Computed values

compound  case  method  remark  result
polar o-phase (Pca21) HfO2 (101) film with 8 layers of metal ions and vacuum on both sides  polar c axis, 1 NH substituting for O per face in a 36 Å² surface cell  one-shot HSE06 on r2SCAN+rVV10 orbitals and geometries  not checked against measurements; includes the effect of the field from its faces' net charge; the bare film is only metastable; it may have no barrier to the lower form; only metastable  energy change from the bare film (per O replaced by NH, taking up NH3 and giving off H2O, negative if favorable) 0.878 eV
polar o-phase (Pca21) ZrO2 (101) film with 8 layers of metal ions and vacuum on both sides  polar axis c, relaxed in-plane lattice, as-cut cell areas, positive face plus 1 OH⁻ and negative face plus 1 H⁺ per 37 Å² cell  PBEsol on r2SCAN+rVV10 geometries  not checked against measurements; rough, as the bare film leaves this phase  energy change from the bare film (per pair of charges put on the faces, taking up H2O, negative if favorable) -2.169 eV